Crystal	Space group	System	Method	Remark	Magnetic moment [μ_B/atom]	experiment
chromium monocarbide	Fm-3m, #225	-	r2SCAN+SOC	-	0.9	-
WNi4	R-3m, #166	-	DFT (PBEsol)	-	0.3	-
NiPtF6	R-3, #148	(10-10) plane strained biaxially by +0.75%	B1WC	-	0.2	unstrained NiPtF6 (LiSbF6 type, R-3): saturation moment per atom = 0.136 μB (4.2 K, magnetization vs 1/H)
YFe2GeSi	I4mm	+1.5% biaxial strain in the (001) plane	r2SCAN+SOC	doubtful: the cells may be in different spin or electronic states, so their differences needn't come from the stated change	0.7	-
Fe2Sb2O7	C2/m, #12	fixed Fe2As2O7 cell	DFT (r2SCAN)	doubtful: it relaxed to a cell whose proportions differ from the given one's by over 8%	0.7	-
CrCuTe4	P2/m	+3% biaxial strain in the (100) plane	PBEsol+SOC	-	0.5	-
GdZn2Al2	I4/mmm, #139	-	DFT (PBEsol)	-	1.4	-
Ba2Mn3As2O2	I-4m2	-	PBEsol+U+SOC	-	0.5	-